DFT results

Ag2 Al1 Ga1 S4 in I-4 / MACE-MPA-0 (machine-learned potential) (remark: without LO-TO splitting) / maximum zone-center phonon frequency (no LO-TO splitting) 407 1/cm
SnSrRu2O6 in Imm2 / SevenNet-0 (machine-learned potential) (remark: without LO-TO splitting) / maximum zone-center phonon frequency (no LO-TO splitting) 565 1/cm